Calculated properties

TaPd in P4/nmm, interstitial He by r²SCAN (remark: in a cell of 16 atoms) => binding energy (BE) of one additional He atom -4.16 eV, effective volume of one added helium atom 9.1 Å^3
ScCo$_{2}$GeC in Cmcm, No. 63, (110) facet, spin-unpolarized by r²SCAN => γ$_{surf}$ 2.11 J/m2
Cd12Zn3SnS16 in I-43m by r2SCANh => magnetization M 0.00 μ_B/atom
ScHf$_{5}$ in P-62m, No. 189 by r²SCAN => compression modulus 100 GPa
Ti$_{5}$VCo$_{4}$ in P4/mmm, No. 123 by r²SCAN => magnetization M 0.13 μ_B/atom
WSi$_{15}$C$_{16}$ in Cm, No. 8 by r²SCAN => largest site-resolved magnetic moment 0.75 Bohr magnetons, magnetization 0.00 T, FM stabilisation energy against the most favourable competing order -8 meV per magnetic atom
MgCdSe2 in P-4m2 by r2SCAN+rVV10 => hydrogenic donor binding energy 38.9 meV, effective donor Bohr radius a$_{D}$ 23.1 Å, effective static dielectric constant seen by a point charge 8.0
HfZrIr in Fmmm, (331) surface by r²SCAN => workfunction 3.73 eV
LaSbTe in P4/nmm, No. 129 by HSE => calculated bandgap energy 0.00 eV
Ag$_{2}$GeSe$_{2}$S in Cmc2$_{1}$, No. 36 by the study of doping limits (r2SCAN, against HSE06's band edges) => Fermi-level limit for hole doping, measured upward from the top of the valence band -0.17 eV
ThTi2O6 in C2/m by HSE => calculated bandgap energy 4.68 eV
δ-UO$_{3}$ by r2SCAN+U => heat of formation -3.13 eV per atom [expt.: formation enthalpy -1213.7 kJ/mol (δ, powder, 298.15 K, solution calorimetry)]